First-principles data

crystal & space group & case & functional & remark & result \\
\hline
GeSi3 & P-4m2 & Sr on Si's site, an ordered alloy, on the 2g site with 2 Si + 2 Ge neighbours at a mean 2.38 Å & DD-RSH-CAM & this charge state isn't settled & nearest-neighbor Sr-Si distance (charge state -2) 2.89 Å; Sr off-site displacement, q = -2 1.05 Å \\
GaAs & F-43m & ordered alloy with Sb on 1 of 4 As sites, neutral Ga4As3Sb cell of symmetry P-43m, in shear on (111) along [11-2], other stresses relaxed & r²SCAN & - & relative volume change at 1.4% shear strain 0.0 %; relative volume change at 3.5% shear strain -0.1 %; relative volume change at 7% shear strain -0.1 %; relative volume change at 10.5% shear strain -0.2 %; relative volume change at 14% shear strain -0.3 %; relative volume change at 17.5% shear strain -0.5 % \\
substitutional gold on an tungsten site in a-W4N & - & mean across local environments, one per site & RPBE on r2SCAN geometries & not checked against measurements; a learned potential made the glass & formation energy of the substitutional atom, bulk Au and W references 1.03 eV \\
gas-phase dissociation Mg(NMe2)(OH)⁻ → Mg(NMe2) + OH⁻ & - & - & ωB97M-V//ωB97X-D3(BJ) & not checked against measurements & energy of dissociation at 0 K 3.29 eV \\
TiCl4* + AlH3* -> AlH3Cl* + TiCl3* on γ-TiAl(110) with Al termination & - & - & r2SCAN+rVV10//rev-vdW-DF2 & the same calculation in rev-vdW-DF2 missed its lab check; the slab's lower magnetic state isn't used & ΔE‡ from the separately adsorbed reactants 0.42 eV \\
*CH3CHCH2 → *CH3CHCH + *H on the N/Ti-terminated TiN(100) facet & - & - & harmonic transition-state theory on optB88-vdW//rev-vdW-DF2 & the same calculation in rev-vdW-DF2 missed its lab check on barriers & 200 °C forward rate constant, log10(k/s⁻¹) -2.1; 300 °C forward rate constant, log10(k/s⁻¹) 0.5; 400 °C forward rate constant, log10(k/s⁻¹) 2.3; common logarithm of the rate constant of the back reaction in s⁻¹ per site, at 300 °C and unit coverages 7.8; common logarithm of the reaction probability per molecule striking the surface from the gas at 300 °C -10.9 \\
GeF(NH2)3 → GeF(NH2)2 + NH2 (gas phase) & - & - & CCSD(T)//ωB97X-D3(BJ) & not checked against measurements & ΔE_diss(0 K) 3.89 eV \\
gas-phase reaction PtI2 → PtI + I & - & - & a collision-limit estimate on ωB97M(2)//PBE0-D3(BJ) & not checked against measurements; spin-orbit coupling is treated only roughly; the program warned about an electronic state & log10(k∞,max/s⁻¹) at 200 °C -9.3; log10(k∞,max/s⁻¹) at 300 °C -4.7; log10(k∞,max/s⁻¹) at 400 °C -1.4 \\